gas-phase reaction Ir(EtCp)(chd) → Ir(EtCp) + chd, chd: 1,3-cyclohexadiene; a collision-limit estimate on ωB97M(2)//PBE0-D3(BJ) (remark: not checked against measurements); log10 k$_{∞}$ (s⁻¹), upper bound, 200 °C -33.1; log10 k$_{∞}$ (s⁻¹), upper bound, 300 °C -23.6; log10 k$_{∞}$ (s⁻¹), upper bound, 400 °C -16.9
reactant complex of the gas-phase abstraction Ir(EtCp)(chd) + OH → Ir(cyclo[CH2CHCHCHCHCH])(EtCp) + H2O, doublet; chd: 1,3-cyclohexadiene; r2SCAN-D4//ωB97X-D3(BJ) (remark: not checked against measurements); enthalpy minus the summed enthalpies of the isolated reactants, all at 298 K -130.7 kJ mol⁻¹
bixbyite In2O3 (Ia-3), vanadium (V, which isn't a vacancy) on In's site, on the In site with 6 O neighbours at a mean 2.19 Å, net spin 0 μB at charge +2 and 1 μB at charge +1; DD-r2SCAN (remark: the host also self-traps holes; such values missed their lab check); vertical photoluminescence energy for hole capture at charge +1 0.75 eV; vertical photoionisation energy for hole release from charge state +2 3.03 eV
platinum interstitial in amorphous Ta$_{50}$Si$_{20}$N$_{30}$, relaxed from the largest voids, mean over sites; RPBE on r2SCAN geometries (remark: the same calculation in r2SCAN missed its lab check; a learned potential made the glass; the glass settled further at some sites; single hops understate the barrier to diffusion); single-hop diffusion barrier, easiest hop 1.31 eV; E$_{sol}$ at the saddle point of the easiest hop, referenced to bulk Pt 0.86 eV